Computed values

rev-vdW-DF2 predicts that CH2CH2N(CH2)CH2* → CH2CHN(CH2)CH2* + H* on the Al-terminated Ni2Al3(10-11) surface (remark: this method missed its lab check) has a forward activation barrier from the adsorbed reactant of 0.99 eV.